Computed values

initially clean m-HfO2(-111) carrying 0.8 added HCl per nm², recoil ejection of HfCl from the surface, whole-group outward normal kick of HfCl (shared ligands counted), surface bonds 6 Hf-O + 2 Cl-Hf, Hf depth 1.82 Å below the highest atom, 1.31 nm² cell at 0 K | r2SCAN+rVV10 on r2SCAN geometries (remark: not checked against measurements) | energy cost of removing a neutral HfCl group with both fragment and surface held rigid: 24.53 eV
F-modified Cl-Si(111) (originally one Cl on each top Si, 5.2 F/nm² in place of Cl), recoil ejection of SiF from the surface, whole SiF group kicked along the outward surface normal, 3 Si–Si bonds to the surface, group's Si atom 2.06 Å below the topmost atom, 1.15 nm² cell, 0 K | HSE06 on r2SCAN geometries (remark: the same calculation in r2SCAN missed its lab check on differences between elements' cohesive energies) | energy cost of removing a neutral SiF group with both fragment and surface held rigid: 6.24 eV
single-layer MoS2 in which S has been replaced by F at a density of 2.9 per square nanometre, recoil ejection of Mo from the surface, outward normal recoil of Mo (3 Mo-S, 3 Mo-F surface bonds, depth 1.51 Å below the top atom), cell area 1.40 nm², 0 K | PBEsol on r2SCAN geometries (remark: not checked against measurements) | frozen-geometry removal energy E_rem of neutral Mo: 10.66 eV
surface formed when 9.4 F atoms per nm² are added to clean Ge(100) with p(2×2) dimer buckling, recoil ejection of GeF from the surface, outward-normal kick to the whole GeF group, 2 Ge-Ge and 2 Ge-F bonds to the surface, Ge 1.73 Å below the highest atom, 1.28 nm² cell, 0 K | r2SCAN (remark: this method missed its lab check on differences between elements' cohesive energies) | energy cost of removing a neutral GeF group with both fragment and surface held rigid: 5.21 eV